Q: What does HSE06 hybrid DFT give for a silver substitutional (Ag_C) in C in Fd-3m (charge -2, spin 1/2, about Cs symmetry, nucleus: C with 4 C at 1.52 to 1.55 Å, 5.34 Å from the atom with the most spin, mean of 2 alike)?
A: The smallest-magnitude principal value of the ¹³C hyperfine tensor is 18.1 MHz, the ¹³C hyperfine tensor eigenvalue with the second-largest absolute value is 18.3 MHz, the largest-magnitude principal value of the ¹³C hyperfine tensor is 23.2 MHz and the core-polarization contribution to the ¹³C isotropic hyperfine coupling constant is -1.25 MHz.

Q: What does HSE06 hybrid DFT give for a platinum dopant on a silicon site (Pt_Si) in 4H-SiC in P63mc (4H polytype, charge 0, spin 1, on the hexagonal site of Si, about Cs symmetry, nucleus: C with 4 Si at 1.88 to 1.89 Å, 4.76 Å from the atom with the most spin) (remark: the ground state is unsure)?
A: The smallest-magnitude principal value of the ¹³C hyperfine tensor is 6.68 MHz, the ¹³C hyperfine tensor eigenvalue with the second-largest absolute value is 6.78 MHz, the largest-magnitude principal value of the ¹³C hyperfine tensor is 10.5 MHz and the core-polarization contribution to the ¹³C isotropic hyperfine coupling constant is -1.15 MHz.